Simulation summary

Calculations on In2BiLaO6 (P-6m2) with LAK yield a mean electron mass of 0.54 electron masses.
Calculations on LuLaRb2Te4 (P2/m) with vdW-DF-cx (remark: doubtful) yield a mean electron mass of 0.44 electron masses.
Calculations on Ag3NbO4 (I-42m) with AM05 yield a mean electron mass of 0.57 electron masses.
With r2SCAN+D3(BJ), we obtain for C8H7BrO2 (P-1) (remark: doubtful) a mean electron mass of 6.20 electron masses.
Calculations on Mg2C3 (Pnnm) with r2SCAN+rVV10 yield a mean electron mass of 0.46 electron masses.
With PBEsol, we obtain for a sheet of As4S3Te3 a mean electron mass of 0.26 electron masses.
With HSE06, we obtain for CsBrCl2 (P63/mmc) ((0001) plane strained biaxially by +2%) a mean electron mass of 1.50 electron masses.
Calculations on C14H8Se2 (P21/c) (+1% biaxial strain in the (100) plane) with r2SCAN+rVV10 yield a mean electron mass of 2.16 electron masses.
Calculations on SrHOCl (P63mc) with MS-PBEl yield a mean electron mass of 0.44 electron masses.
With r2SCAN, we obtain for Zn3Cd2MgTe6 (Cm) ((010) plane strained biaxially by -1.5%) a mean electron mass of 0.13 electron masses.
With PBEsol, we obtain for Ga3In2P4As (Cm) a mean electron mass of 0.07 electron masses.
Calculations on Al5Ga3PAs7 (R3m) with r2SCAN (remark: doubtful) yield a mean electron mass of 0.12 electron masses.